Relaxed structures from a DFT study of N on O's site near the interface of SiO2 on the polar faces of Al0.25Ga0.75N

They can include metastable forms and reference structures, such as a clean host or a free molecule. Learned potentials proposed many of the starting structures, and made any amorphous part.

A periodic cell (Al20Ga59H6N76O72Si33, charge +1, net moment 2 μB), relaxed in r2SCAN:
266
Lattice="11.4786 0 0 -0.4415 11.4701 0 0.8757 -0.6175 24.9292" pbc="T T T"
N 2.27 8.817 0.433
N 8.462 7.166 0.501
N 4.598 11.04 0.585
N 9.379 4.14 0.672
N 6.219 4.874 0.742
N 3.269 5.694 0.714
N 0.134 6.427 0.697
N 5.392 7.912 0.682
N 1.009 3.372 0.838
N 10.732 9.546 0.829
N 7.759 10.302 0.823
N 1.848 0.386 0.853
N 10.348 1.113 0.916
N 7.201 1.884 0.858
N 4.108 2.679 0.955
Ga 10.268 7.697 1.231
Ga 4.067 9.279 1.216
Ga 6.771 0.068 1.345
Ga 3.716 0.83 1.303
Ga 11.129 4.677 1.334
Ga 8.006 5.385 1.255
Ga 1.896 7.009 1.264
Ga 7.187 8.501 1.313
Al 1.026 10.043 1.284
Ga 8.988 2.375 1.395
Ga 2.758 3.954 1.427
Al 4.994 6.151 1.374
Al 9.459 10.836 1.426
Al 0.567 1.635 1.45
Ga 5.887 3.15 1.497
N 8.01 5.435 3.236
N 1.949 6.999 3.247
N 10.25 7.708 3.204
N 4.08 9.212 3.213
N 1.076 9.969 3.195
N 6.75 0.076 3.292
N 3.699 0.841 3.276
N 0.602 1.631 3.312
N 8.949 2.393 3.337
N 11.145 4.677 3.276
N 4.982 6.204 3.272
N 7.132 8.472 3.253
N 9.418 10.781 3.297
N 5.885 3.193 3.407
N 2.782 3.985 3.357
Ga 1.924 0.316 3.871
Ga 10.298 1.113 3.916
Ga 4.097 2.641 3.938
Ga 1.006 3.424 3.939
Ga 9.367 4.197 3.918
Al 6.294 4.962 3.917
Al 3.238 5.735 3.904
Ga 0.14 6.468 3.866
Ga 8.489 7.208 3.883
Al 5.397 7.973 3.861
Al 2.357 8.746 3.875
Ga 10.755 9.489 3.854
Ga 7.635 10.262 3.907
Ga 4.548 11.008 3.907
Ga 7.186 1.862 3.96
N 1.912 0.332 5.818
N 10.291 1.108 5.849
N 6.3 4.964 5.812
N 3.208 5.748 5.807
N 0.163 6.441 5.839
N 8.495 7.234 5.834
N 5.389 8.016 5.771
N 2.379 8.728 5.802
N 10.746 9.503 5.802
N 7.166 1.832 5.895
N 4.091 2.642 5.878
N 0.971 3.439 5.87
N 9.418 4.207 5.864
N 7.594 10.3 5.86
N 4.573 10.999 5.874
Ga 8.955 2.393 6.447
Ga 2.758 3.951 6.449
Al 11.158 4.689 6.445
Al 1.903 6.973 6.414
Ga 10.275 7.728 6.436
Al 4.117 9.245 6.438
Ga 1.03 10.019 6.436
Ga 9.4 10.777 6.425
Al 6.74 0.081 6.469
Ga 3.678 0.835 6.463
Ga 0.586 1.62 6.452
Ga 5.873 3.179 6.484
Ga 8.054 5.453 6.51
Ga 4.987 6.237 6.498
Ga 7.151 8.496 6.482
N 11.159 4.665 8.331
N 1.907 6.955 8.32
N 6.734 0.103 8.364
N 3.65 0.882 8.424
N 0.618 1.583 8.395
N 8.952 2.385 8.368
N 5.842 3.221 8.443
N 2.792 3.914 8.388
N 10.245 7.752 8.382
N 7.113 8.473 8.447
N 4.154 9.222 8.354
N 1.035 10.083 8.413
N 9.401 10.772 8.359
N 8.01 5.434 8.464
N 5.039 6.237 8.496
Al 4.097 2.674 8.94
Ga 0.093 6.459 8.931
Ga 2.362 8.751 8.901
Al 1.923 0.374 8.988
Ga 10.281 1.102 8.956
Ga 7.186 1.902 9.016
Ga 1.011 3.394 9.023
Ga 9.393 4.163 9.017
Ga 3.253 5.68 9.03
Ga 10.719 9.522 9.012
Ga 7.626 10.277 8.983
Ga 4.542 11.031 9.005
Al 6.299 4.943 9.137
Ga 8.487 7.227 9.092
Al 5.405 8 9.138
N 4.067 2.712 10.79
N 1.943 0.385 10.943
N 10.28 1.12 10.864
N 9.415 4.104 10.935
N 0.129 6.491 10.856
N 2.331 8.7 10.861
N 7.657 10.289 10.901
N 7.241 1.907 10.965
N 0.982 3.316 10.97
N 3.181 5.724 11.023
N 8.512 7.23 11.035
N 10.746 9.56 11.007
N 4.512 11.012 10.995
N 6.297 4.927 11.111
N 5.334 8.072 11.118
Al 1.848 6.955 11.187
Ga 3.757 0.963 11.41
Ga 1.071 10.046 11.351
Ga 6.764 0.113 11.516
Al 0.527 1.555 11.531
Al 9.001 2.367 11.548
Ga 11.184 4.674 11.512
Ga 9.391 10.837 11.504
Ga 5.811 3.074 11.591
Ga 2.732 3.889 11.662
Ga 8.148 5.404 11.679
Ga 10.296 7.731 11.724
Ga 7.202 8.534 11.667
Al 3.95 9.319 11.674
Ga 4.958 6.225 11.788
O 5.166 2.027 13.064
O 11.733 1.005 13.162
O 9.3 2.145 13.246
H 2.798 3.78 13.184
H 10.53 7.873 13.233
O 2.962 9.598 13.18
O 6.931 -0.117 13.284
O 11.414 5.142 13.253
O 8.721 5.293 13.397
O 7.574 8.897 13.434
O 4.946 6.177 13.626
O 9.119 11.046 13.664
Si 10.311 1.099 13.927
Si 7.55 10.397 14
Si 10.119 5.24 14.192
Si 5.295 2.27 14.668
O 6.443 3.437 14.843
Si 3.167 9.26 14.759
Si 4.193 6.35 15.034
O 3.26 7.68 14.991
O 4.538 9.988 15.112
O 3.805 2.655 15.188
O 10.206 3.997 15.227
O 10.162 6.543 15.207
O 3.091 5.176 15.284
O 10.647 1.444 15.476
O 5.732 1.017 15.584
O 7.085 10.502 15.556
O 1.214 3.198 15.67
Si 2.753 3.692 15.829
O 1.931 9.708 15.77
Si 5.552 10.937 15.922
Si 11.121 2.931 15.992
O 7.854 5.538 15.984
Si 7.208 4.024 16.146
O 5.192 6.51 16.343
Si 9.03 6.642 16.338
O 8.704 8.242 16.584
O 10.894 9.773 16.581
O 8.218 2.939 16.798
Si 0.956 9.644 17.035
O 6.032 4.214 17.258
O 3.006 3.733 17.413
Si 9.487 9.416 17.38
O 5.177 10.629 17.453
O 10.719 3.034 17.574
Si 5.692 5.734 17.698
O 8.573 10.7 17.74
O 9.577 6.189 17.802
N 1.048 8.027 17.972
Si 9.179 2.929 18.116
O 1.423 10.618 18.234
O 7.007 6.261 18.54
Si 3.229 4.579 18.738
O 4.437 5.656 18.713
O 10.09 8.959 18.835
Si 5.5 -0.42 18.998
O 9.04 1.561 18.953
O 1.898 5.5 18.991
Si 8.517 5.757 18.959
Si 8.538 0.042 19.089
O 4.524 0.872 19.143
O 8.695 4.148 19.091
O 6.977 0.041 19.407
Si 1.43 6.95 19.436
Si 1.736 -0.298 19.794
O 3.516 3.452 19.833
O 4.545 9.715 19.801
O 2.143 1.246 19.964
O 2.625 7.876 19.951
Si 3.653 1.87 20.1
Si 10.075 9.83 20.231
O 8.963 6.498 20.321
O 8.744 10.71 20.342
O 11.265 10.912 20.254
O 11.632 6.761 20.376
Si 3.348 9.144 20.726
O 2.238 10.313 20.772
Si 10.226 7.079 21.14
O 10.2 8.68 21.332
O 4.37 1.891 21.53
O 5.739 -0.299 22.108
O 3.641 8.607 22.218
Si 5.25 1.133 22.627
O 10.116 6.426 22.628
O 6.129 8.608 23.147
O 5.334 4.144 23.237
O 1.552 7.283 23.206
O 11.474 4.244 23.266
O 2.739 4.679 23.324
O 6.46 1.899 23.385
O 10.181 1.895 23.364
O 8.766 4.085 23.364
O 7.384 6.234 23.399
O 1.531 0.846 23.467
O 4.664 6.575 23.526
O 8.73 8.314 23.525
Si 2.689 8.352 23.546
Ga 6.002 10.341 23.544
O 7.741 10.885 23.544
O 2.02 9.847 23.621
O 10.318 10.334 23.59
Ga 7.01 3.692 23.732
Ga 1.177 5.543 23.685
Si 8.932 6.73 23.706
O 4.11 0.657 23.751
Si 10.193 3.439 23.784
Si 4.188 5.042 23.844
Si 6.128 7.211 23.837
Ga 11.265 0.576 23.869
Si 2.701 -0.074 24.026
Si 8.847 9.839 23.982
H 1.917 2.747 24.742
H 11.552 9.021 24.737
H 8.033 1.241 24.762
H 5.07 2.114 24.872

A periodic cell (Al20Ga59H6N76O72Si33, net moment 1 μB), relaxed in HSE06:
266
Lattice="11.4786 0 0 -0.4415 11.4701 0 0.8757 -0.6175 24.9292" pbc="T T T"
N 8.489 7.175 0.5
N 2.298 8.833 0.456
N 4.624 11.055 0.603
N 9.4 4.152 0.695
N 3.291 5.709 0.732
N 0.158 6.44 0.717
N 5.417 7.926 0.702
N 6.236 4.886 0.756
N 1.88 0.405 0.88
N 10.37 1.128 0.941
N 7.222 1.898 0.881
N 1.032 3.387 0.861
N 10.755 9.558 0.854
N 7.783 10.314 0.858
N 4.131 2.688 0.964
Ga 10.291 7.708 1.24
Ga 4.09 9.294 1.227
Ga 3.744 0.841 1.322
Ga 11.152 4.693 1.347
Ga 8.025 5.402 1.258
Ga 1.919 7.027 1.275
Ga 7.215 8.507 1.318
Al 1.052 10.057 1.29
Ga 6.793 0.079 1.361
Ga 9.01 2.388 1.414
Ga 2.785 3.967 1.436
Al 5.016 6.166 1.385
Al 9.486 10.85 1.444
Al 0.591 1.648 1.466
Ga 5.906 3.164 1.51
N 8.033 5.448 3.246
N 10.272 7.718 3.217
N 4.104 9.225 3.227
N 1.101 9.979 3.207
N 6.773 0.086 3.309
N 3.726 0.852 3.293
N 0.626 1.642 3.327
N 11.168 4.689 3.291
N 5.004 6.216 3.284
N 1.97 7.011 3.26
N 7.157 8.482 3.264
N 9.443 10.792 3.316
N 8.973 2.404 3.356
N 5.908 3.204 3.42
N 2.806 3.996 3.368
Ga 1.949 0.325 3.878
Ga 10.323 1.122 3.93
Ga 4.121 2.654 3.95
Ga 1.028 3.435 3.949
Ga 9.389 4.209 3.928
Al 6.319 4.974 3.924
Al 3.26 5.748 3.912
Ga 0.163 6.48 3.877
Ga 8.511 7.22 3.896
Al 5.421 7.986 3.868
Al 2.383 8.756 3.886
Ga 10.781 9.498 3.864
Ga 7.659 10.272 3.918
Ga 4.573 11.018 3.921
Ga 7.209 1.871 3.972
N 1.937 0.34 5.823
N 6.324 4.974 5.818
N 3.232 5.757 5.813
N 0.185 6.452 5.85
N 8.522 7.246 5.848
N 5.414 8.026 5.778
N 2.403 8.739 5.812
N 10.774 9.512 5.811
N 10.318 1.113 5.864
N 7.19 1.84 5.905
N 4.113 2.65 5.888
N 0.993 3.444 5.878
N 9.439 4.216 5.873
N 7.622 10.309 5.874
N 4.597 11.008 5.885
Al 1.926 6.982 6.419
Al 4.142 9.254 6.447
Ga 9.431 10.781 6.444
Al 6.765 0.087 6.481
Ga 3.698 0.841 6.475
Ga 0.615 1.623 6.468
Ga 8.981 2.398 6.455
Ga 5.896 3.188 6.487
Ga 2.779 3.959 6.453
Al 11.182 4.697 6.451
Ga 8.078 5.465 6.516
Ga 5.01 6.248 6.499
Ga 10.302 7.743 6.456
Ga 7.174 8.507 6.493
Ga 1.055 10.032 6.45
N 11.182 4.668 8.334
N 1.929 6.962 8.322
N 6.761 0.109 8.375
N 3.672 0.886 8.429
N 0.649 1.579 8.41
N 8.977 2.386 8.373
N 5.865 3.23 8.44
N 2.81 3.92 8.387
N 10.276 7.771 8.402
N 4.179 9.233 8.359
N 1.066 10.095 8.415
N 9.439 10.768 8.379
N 8.034 5.445 8.467
N 5.061 6.248 8.491
N 7.135 8.483 8.457
Al 4.116 2.678 8.935
Ga 0.116 6.463 8.932
Ga 2.383 8.762 8.903
Al 1.955 0.371 9.035
Ga 10.309 1.102 8.965
Ga 7.207 1.912 9.016
Ga 1.032 3.392 9.029
Ga 9.415 4.167 9.012
Ga 3.277 5.685 9.023
Ga 7.658 10.284 8.994
Ga 4.562 11.043 9.015
Al 6.318 4.954 9.134
Ga 8.513 7.241 9.1
Al 5.424 8.009 9.143
Ga 10.776 9.538 9.067
N 4.085 2.726 10.772
N 2.36 8.69 10.838
N 10.3 1.118 10.867
N 9.431 4.108 10.922
N 0.154 6.489 10.855
N 7.695 10.294 10.91
N 1.99 0.389 10.986
N 7.253 1.918 10.965
N 0.991 3.312 10.973
N 3.202 5.725 11.005
N 8.534 7.244 11.039
N 4.534 11.026 11
N 6.309 4.935 11.098
N 5.345 8.082 11.13
N 10.826 9.58 11.065
Al 1.875 6.955 11.157
Ga 6.795 0.115 11.507
Ga 3.8 0.997 11.48
Al 0.548 1.542 11.542
Al 9.022 2.371 11.54
Ga 11.196 4.674 11.514
Ga 1.175 10.051 11.539
Ga 9.433 10.834 11.531
Ga 5.818 3.082 11.573
Ga 2.747 3.894 11.64
Al 3.946 9.337 11.641
Ga 8.158 5.409 11.657
Ga 10.332 7.739 11.73
Ga 7.219 8.545 11.674
Ga 4.967 6.225 11.793
O 5.07 1.997 13.031
O 2.728 9.73 13.085
O 11.717 0.955 13.158
O 9.318 2.139 13.23
H 2.804 3.79 13.164
H 10.544 7.853 13.248
O 6.941 -0.061 13.276
O 11.373 5.145 13.25
O 8.687 5.257 13.373
O 7.529 8.928 13.439
O 4.947 6.102 13.622
O 9.088 11.047 13.703
Si 10.302 1.088 13.934
Si 7.505 10.42 14.02
Si 10.075 5.235 14.183
Si 5.198 2.274 14.643
O 3.233 7.715 14.702
Si 3.015 9.304 14.673
O 6.37 3.417 14.781
O 4.416 10.039 14.922
Si 4.117 6.377 14.975
O 3.727 2.714 15.152
O 10.157 3.999 15.215
O 2.996 5.225 15.234
O 10.085 6.544 15.173
O 10.63 1.457 15.47
O 6.943 10.496 15.545
O 5.607 1.016 15.556
O 1.151 3.233 15.676
O 1.861 9.669 15.743
Si 2.682 3.75 15.819
O 7.746 5.58 15.897
Si 5.395 10.921 15.852
Si 11.066 2.947 15.998
Si 7.113 4.069 16.074
O 5.043 6.574 16.332
Si 8.938 6.658 16.287
O 8.636 8.256 16.517
O 10.912 9.654 16.634
O 8.129 3.005 16.738
Si 0.982 9.462 17.109
O 5.922 4.266 17.156
Si 9.47 9.381 17.347
O 2.948 3.797 17.389
O 4.939 10.563 17.352
O 10.617 3.042 17.564
O 8.618 10.733 17.635
Si 5.58 5.763 17.663
O 9.457 6.173 17.743
N 1.181 7.947 17.917
Si 9.065 2.956 18.07
O 1.466 10.606 18.175
O 6.911 6.271 18.493
O 4.372 5.638 18.718
Si 3.143 4.58 18.762
O 9.871 8.886 18.838
O 8.872 1.58 18.871
Si 8.42 5.77 18.922
Si 4.965 10.972 18.913
Si 8.492 0.025 18.97
O 4.513 0.84 19.133
O 8.58 4.158 19.059
O 1.827 5.452 19.094
O 6.926 -0.112 19.207
Si 1.388 6.989 19.338
Si 1.714 -0.378 19.724
O 3.473 3.39 19.785
O 4.479 9.677 19.783
O 2.127 1.164 19.972
O 2.626 7.762 20.032
Si 3.619 1.819 20.079
O 11.224 10.835 20.139
Si 9.981 9.817 20.168
O 8.896 6.484 20.286
O 11.572 6.82 20.317
O 8.704 10.782 20.27
Si 3.288 9.074 20.709
O 2.167 10.233 20.754
Si 10.175 7.101 21.067
O 10.065 8.699 21.311
O 4.353 1.87 21.511
O 5.798 -0.265 22.11
O 3.639 8.652 22.242
Si 5.254 1.148 22.61
O 10.078 6.45 22.575
O 5.357 4.194 23.241
O 6.144 8.629 23.182
O 11.475 4.284 23.299
O 1.564 7.306 23.26
O 6.438 1.936 23.388
O 10.215 1.916 23.392
O 8.778 4.091 23.398
O 2.76 4.696 23.358
O 7.395 6.252 23.417
O 1.554 0.869 23.524
Ga 6.027 10.365 23.546
O 8.209 -0.568 23.595
O 4.675 6.608 23.559
O 8.73 8.329 23.577
Si 2.706 8.374 23.559
O 10.341 10.342 23.644
Ga 7.018 3.711 23.736
Ga 1.199 5.566 23.691
Si 8.947 6.745 23.693
O 2.018 9.859 23.682
O 4.135 0.645 23.75
Si 10.21 3.459 23.807
Ga 11.286 0.587 23.89
Si 4.208 5.072 23.86
Si 6.147 7.229 23.858
Si 8.869 9.851 24.019
Si 2.725 -0.063 24.052
H 8.059 1.25 24.787
H 1.936 2.75 24.767
H 11.577 9.042 24.765
H 5.101 2.107 24.881

A periodic cell (Al20Ga59H6N76O72Si33, charge -1), relaxed in HSE06:
266
Lattice="11.4786 0 0 -0.4415 11.4701 0 0.8757 -0.6175 24.9292" pbc="T T T"
N 8.493 7.178 0.499
N 2.302 8.844 0.462
N 4.627 11.06 0.603
N 9.401 4.156 0.701
N 3.293 5.719 0.734
N 0.159 6.446 0.713
N 5.422 7.932 0.704
N 6.237 4.893 0.759
N 1.887 0.418 0.889
N 10.374 1.134 0.945
N 7.224 1.905 0.885
N 1.035 3.396 0.864
N 10.756 9.563 0.862
N 7.787 10.32 0.866
N 4.133 2.695 0.963
Ga 10.293 7.711 1.237
Ga 4.093 9.3 1.223
Ga 3.75 0.847 1.319
Ga 11.154 4.703 1.342
Ga 8.027 5.409 1.255
Ga 1.917 7.038 1.267
Ga 7.221 8.51 1.312
Al 1.054 10.067 1.285
Ga 6.795 0.082 1.356
Ga 9.014 2.393 1.415
Ga 2.789 3.976 1.432
Al 5.018 6.174 1.384
Al 9.489 10.856 1.444
Al 0.594 1.657 1.466
Ga 5.908 3.171 1.509
N 8.036 5.453 3.248
N 10.275 7.723 3.219
N 4.109 9.23 3.229
N 1.105 9.986 3.207
N 6.777 0.091 3.309
N 3.731 0.858 3.294
N 0.63 1.648 3.329
N 11.171 4.694 3.291
N 5.008 6.222 3.285
N 1.973 7.017 3.26
N 7.162 8.486 3.264
N 9.448 10.797 3.318
N 8.976 2.408 3.359
N 5.911 3.209 3.421
N 2.81 4.001 3.367
Ga 1.954 0.33 3.877
Ga 10.328 1.126 3.93
Ga 4.124 2.658 3.95
Ga 1.032 3.441 3.948
Ga 9.393 4.214 3.927
Al 6.322 4.98 3.923
Al 3.263 5.754 3.91
Ga 0.166 6.486 3.876
Ga 8.516 7.225 3.898
Al 5.425 7.992 3.868
Al 2.386 8.762 3.885
Ga 10.786 9.503 3.863
Ga 7.663 10.276 3.917
Ga 4.577 11.022 3.921
Ga 7.212 1.875 3.971
N 1.942 0.343 5.822
N 6.328 4.978 5.818
N 3.236 5.761 5.812
N 5.419 8.03 5.78
N 2.408 8.743 5.811
N 10.78 9.515 5.811
N 10.324 1.115 5.865
N 7.194 1.843 5.905
N 4.117 2.654 5.888
N 0.998 3.448 5.878
N 9.444 4.219 5.873
N 0.189 6.457 5.85
N 8.527 7.251 5.851
N 7.627 10.312 5.875
N 4.602 11.012 5.886
Al 1.931 6.987 6.42
Al 4.146 9.258 6.45
Ga 9.437 10.783 6.447
Al 6.77 0.09 6.484
Ga 3.702 0.844 6.478
Ga 0.622 1.625 6.471
Ga 8.986 2.4 6.454
Ga 5.9 3.192 6.487
Ga 2.784 3.964 6.455
Al 11.187 4.701 6.451
Ga 8.082 5.469 6.516
Ga 5.014 6.253 6.501
Ga 10.308 7.749 6.462
Ga 7.178 8.511 6.497
Ga 1.06 10.037 6.456
N 11.188 4.672 8.333
N 1.935 6.965 8.319
N 6.767 0.111 8.378
N 3.678 0.888 8.429
N 0.656 1.579 8.412
N 8.983 2.386 8.37
N 5.87 3.233 8.438
N 2.815 3.923 8.387
N 10.284 7.777 8.407
N 4.184 9.235 8.361
N 1.073 10.098 8.418
N 9.447 10.767 8.381
N 8.038 5.448 8.467
N 5.065 6.25 8.492
N 7.139 8.485 8.459
Al 4.121 2.679 8.937
Ga 0.125 6.467 8.937
Ga 2.387 8.764 8.914
Al 1.965 0.372 9.05
Ga 10.315 1.102 8.968
Ga 7.213 1.914 9.019
Ga 1.036 3.393 9.031
Ga 9.42 4.167 9.01
Ga 3.28 5.689 9.029
Ga 7.667 10.286 8.999
Ga 4.566 11.045 9.024
Al 6.322 4.956 9.136
Ga 8.52 7.244 9.104
Al 5.426 8.012 9.15
Ga 10.788 9.543 9.085
N 4.092 2.729 10.769
N 2.366 8.687 10.842
N 10.305 1.116 10.866
N 9.437 4.106 10.915
N 0.162 6.49 10.858
N 7.706 10.294 10.911
N 2.003 0.392 10.994
N 7.258 1.92 10.965
N 0.994 3.31 10.971
N 3.206 5.726 11.007
N 8.54 7.245 11.041
N 4.539 11.027 11.005
N 6.315 4.935 11.095
N 5.347 8.083 11.135
N 10.842 9.586 11.081
Al 1.881 6.957 11.176
Ga 6.803 0.114 11.507
Ga 3.814 1.006 11.51
Al 0.554 1.538 11.546
Al 9.029 2.37 11.543
Ga 11.199 4.673 11.516
Ga 5.822 3.083 11.576
Ga 2.751 3.893 11.64
Ga 1.198 10.056 11.595
Ga 9.442 10.835 11.555
Ga 8.164 5.407 11.655
Ga 10.34 7.742 11.739
Ga 7.222 8.547 11.676
Al 3.945 9.34 11.653
Ga 4.972 6.223 11.806
O 5.056 1.982 13.024
O 2.686 9.758 13.075
O 11.716 0.935 13.153
O 9.328 2.13 13.227
H 2.804 3.78 13.162
O 11.376 5.138 13.247
O 6.95 -0.052 13.273
H 10.541 7.846 13.257
O 8.695 5.226 13.362
O 7.522 8.929 13.437
O 4.963 6.063 13.626
O 9.084 11.042 13.702
Si 10.307 1.079 13.943
Si 7.494 10.419 14.029
Si 10.077 5.224 14.186
Si 5.186 2.273 14.643
O 3.259 7.718 14.605
Si 2.976 9.302 14.681
O 6.368 3.406 14.758
O 4.388 10.048 14.889
Si 4.109 6.376 14.966
O 3.716 2.727 15.131
O 10.163 3.986 15.211
O 2.979 5.23 15.21
O 10.078 6.538 15.152
O 10.635 1.453 15.471
O 6.91 10.488 15.541
O 5.588 1.011 15.55
O 1.149 3.233 15.69
O 1.837 9.635 15.739
Si 2.679 3.761 15.825
Si 5.359 10.91 15.849
O 7.742 5.588 15.864
Si 11.066 2.942 16.012
Si 7.11 4.081 16.05
O 5.018 6.576 16.331
Si 8.943 6.663 16.28
O 8.644 8.256 16.5
O 10.911 9.704 16.636
O 8.122 3.013 16.716
O 5.913 4.272 17.122
Si 0.982 9.353 17.163
Si 9.495 9.385 17.332
O 4.897 10.549 17.342
O 2.979 3.804 17.381
O 10.597 3.027 17.569
O 8.601 10.723 17.617
Si 5.567 5.759 17.662
O 9.44 6.143 17.726
N 1.143 7.913 17.9
Si 9.039 2.946 18.063
O 1.427 10.647 18.136
O 6.906 6.264 18.482
O 4.387 5.61 18.735
O 8.821 1.568 18.85
Si 3.123 4.586 18.773
O 9.816 8.876 18.838
Si 8.417 5.761 18.916
Si 4.936 10.938 18.914
Si 8.471 0.001 18.951
O 4.508 0.819 19.147
O 8.554 4.143 19.056
O 1.822 5.45 19.09
O 6.905 -0.156 19.188
Si 1.398 7.039 19.252
Si 1.697 -0.415 19.687
O 3.447 3.366 19.774
O 4.46 9.645 19.785
O 2.117 1.127 20.002
Si 3.596 1.799 20.077
O 11.209 10.819 20.147
O 2.646 7.648 20.16
Si 9.964 9.806 20.157
O 8.905 6.458 20.284
O 11.6 6.822 20.331
O 8.691 10.788 20.263
Si 3.259 9.018 20.7
O 2.139 10.181 20.724
Si 10.203 7.095 21.036
O 10.028 8.69 21.308
O 4.342 1.873 21.513
O 5.822 -0.247 22.099
O 3.647 8.71 22.277
Si 5.253 1.154 22.6
O 10.086 6.453 22.57
O 5.353 4.2 23.247
O 6.163 8.634 23.185
O 11.481 4.278 23.312
O 1.556 7.327 23.288
O 6.43 1.944 23.396
O 10.21 1.916 23.406
O 8.778 4.089 23.405
O 2.757 4.71 23.368
O 7.402 6.253 23.42
O 1.561 0.895 23.546
Ga 6.027 10.37 23.531
O 8.211 -0.559 23.611
O 4.685 6.615 23.561
O 8.732 8.333 23.594
Si 2.698 8.398 23.557
O 4.145 0.629 23.749
Ga 7.016 3.717 23.732
Ga 1.191 5.583 23.667
Si 8.959 6.749 23.679
O 1.982 9.87 23.714
O 10.346 10.346 23.659
Si 10.211 3.46 23.811
Ga 11.292 0.59 23.885
Si 4.207 5.085 23.858
Si 6.156 7.234 23.855
Si 8.872 9.856 24.023
Si 2.725 -0.054 24.057
H 8.062 1.257 24.79
H 1.937 2.757 24.77
H 11.58 9.044 24.772
H 5.111 2.112 24.879
